Calculated properties

LaFI2 (space group P63/mmc), 2D form, 2 layers | TPSS | ionization energy: 6.5 eV
hexagonal ZnS, vanadium substitutional on Zn, 1 in 24 | r²SCAN | net spin moment of the cell: 3 μB | largest spin moment on one atom: 2.412 μB
θ-TaN (space group P-6m2), Nb substitutional on Ta, 12.5% Nb | TPSS | density of states within about 0.4 eV of the Fermi level: 0.062 states/eV per atom
ScHf3C2S2(11-20) surface (space group P3m1), 5.0 Å film | MACE-MPA-0 (machine-learned potential) | surface energy: 2.0 J/m2
BaSrTlInI6 (space group R3) | SevenNet-l3i5 (machine-learned potential) | elastic constant C44: 3.50 GPa | highest zone-centre vibration of the computed cell: 102.4 cm⁻¹ | energy of mixing from BaSrTl2I6 and BaSrIn2I6 in the R3 structure: -0.140 meV/atom | Poisson's ratio (Hill average): 0.409 | longitudinal speed of sound in a polycrystal: 1.827 km/s | transverse speed of sound in a polycrystal: 0.717 km/s
Sr2YS3 (space group P-3m1), neutral vacant Y site, 24-atom cell, from the pure elements | SOGGA (remark: doubtful: it includes the strain energy of another functional's geometry) | formation energy: 2.4 eV
Ti2VSe6 (space group C2/m) | r2SCAN+D3(BJ)-ATM | net magnetic moment: 0.1 μB/atom
AgSn2Sb3 (space group Cc), neutral vacant Sb site (site 3 of 3), 36-atom cell, from the pure elements | HSE06 (remark: doubtful: it includes the strain energy of another functional's geometry) | formation energy: 0.8 eV
orthorhombic SiP2 (space group Pnma) | rVV10 | mean electron effective mass: 0.33 m_e
V3AlC2 (space group P63/mmc), N substitutional on C, 1 in 16 | PBEsol | substitution energy: -1.2 eV
4Ha-NbSe2, O substitutional on Se (site 3 of 4), 1 in 24 | rev-vdW-DF2 | substitution energy: -2.0 eV
ScZrP2 (space group R-3m) | r²SCAN | volume: 19 Å³/atom
CdZn2O3 (space group I-4m2), (100) surface, 6.6 Å film | HSE06 | mean distance to the nearest neighbour: 1.953 Å | distance between the film's outermost nuclei: 5.105 Å | shortest distance between two atoms: 1.867 Å
Sc6Sn2Si (space group P31m), Ti substitutional on Sc (12-fold site), 1 in 18 | HSE06 | density of states within about 0.4 eV of the Fermi level: 0.660 states/eV per atom | spin polarisation near the Fermi level: -5.90 % | net spin moment of the cell: 3.999 μB | largest spin moment on one atom: 1.425 μB
Mg2Zn8Se2Te3S5 (space group Pm) | HSE06 | computed band gap: 2.2 eV
AgF2(101) surface (space group I4/mcm), 6.1 Å film | MS0 | work function: 6.8 eV
Au2Ga2Sb (space group P63/mmc), (0001) surface, 12.8 Å film | MGGAC | density of states within about 0.2 eV of the Fermi level: 0.327 states/eV per atom
Ni3Fe(0001) surface (space group P63/mmc), 6.0 Å film | r²SCAN | density of states within about 0.2 eV of the Fermi level: 0.728 states/eV per atom | largest spin moment on one atom: 3.251 μB
B4C (space group Cm), As substitutional on C (site 1 of 3), 1 in 12 | HSE06 | computed widest gap near the Fermi level: 3.389 eV | computed gap between filled and empty levels: 0.000 eV; vs observed: undoped B4C (R-3m): band gap = 2.09 eV (boron carbide, exact stoichiometry not stated; later revised value)
Sc4GeS2 (space group P21/m), Pb substitutional on Ge, 1 in 4 | r2SCAN+rVV10 | substitution energy: 0.9 eV
Cs2YbCl4 (space group I4/mmm) | r²SCAN | formation energy: -2.5 eV/atom
SbTeBr (space group P3m1), 2D form, 3 layers | rVV10 (remark: doubtful) | work function: 6.5 eV
KTe3O6F (space group R-3), neutral interstitial O, 44-atom cell, from the pure elements | r2SCAN+D4 (remark: doubtful: it includes the strain energy of another functional's geometry) | formation energy: 0.2 eV
Mg2YPt9 (space group P4/mmm), Sn substitutional on Mg, 1 in 4 | BLYP (remark: doubtful: it includes the strain energy of another functional's geometry) | substitution energy: 1.7 eV